Simulation summary

With r2SCAN+rVV10, we obtain for a surface Ga atom (bonded to 5 O; 2.7 Å below the adsorbate-free surface's top heavy atom) beside intact adsorbed AlCl3 on amorphous InGaZnO4 with a surface OH density of 6.9 nm⁻² (coverage 0.86 per nm²) (remark: one small patch, and a learned potential made the glass; the surface is metastable, as it has a lower form; a bond of the surface opens) a shortest Ga–O bond length of 1.86 Å and a length of the longest gallium–oxygen bond of 2.27 Å.